First-principles data

CoGeNS2 in #31; r2SCAN+rVV10; calculated VBM–CBM gap: 0.1 eV
Bi2Po2Te in #160, (11-20) surface plane; r2SCAN+rVV10; specific surface energy: 0.5 J/m2
CaAl2C2 in P-3m1; fully quasi-harmonic phonons in HSE06 (with r2SCAN's k-mesh correction); α_V/3 (300 K, full QHA, HSE06): 7.7 ×10⁻⁶ K⁻¹
GaHf3N5 in #11; r2SCAN; theoretical density: 9.87 g/cc; energy relative to the most stable decomposition products: 33 meV per atom; cohesive energy: 6.67 eV per atom
MgNiGe3As4 in #156; r2SCAN+rVV10 (remark: the magnetic order is undecided); net spin moment: 0.0 Bohr magnetons per atom
GeS3 in #20; r2SCAN+rVV10; cell volume per atom: 24 Å^3/atom
NbVF6 in #2; r2SCAN+U; elastic shear modulus: 17 GPa; Young modulus: 38 GPa
Ca3AlAs3 in #64; r2SCAN; theoretical density: 3.49 g/cc; energy relative to the most stable decomposition products: 24 meV per atom; cohesive energy: 3.88 eV per atom
ordered In0.5Al0.5Sb in #115; r2SCAN+rVV10; cell volume per atom: 32 Å^3/atom
YSbSe in #129, (110) surface plane; r2SCAN+D4; specific surface energy: 0.7 J/m2
GaNbMoO7 in Cc; r2SCAN+rVV10; enthalpy of formation: -2.4 eV per atom
MgAl2SiN4 in #7, (110) surface plane; r2SCAN (remark: may be polar); specific surface energy: 2.2 J/m2